First-principles data

Q: What does r²SCAN give for H_i in a-In-Ga-Zn-O (In:Ga:Zn = 3:2:1) (site average, O bonded to 1×In + 2×Ga) (remark: a learned potential made the glass; not checked against measurements)?
A: The energy relative to the average O site, charge +1 is 0.07 eV.